DFT results

TPSS predicts that tetragonal Si2W has a mean density of states in a window of roughly ±0.2 eV centred on E_F of 0.090 states/eV per atom. PBE+D3(BJ) gives Ag7In3 [P3m1] (biaxially strained by -2.25% in the (0001) plane) a mean density of states in a window of roughly ±0.2 eV centred on E_F of 0.319 states/eV per atom and an average of the two in-plane principal stresses (tension taken as positive) of -3.744 GPa.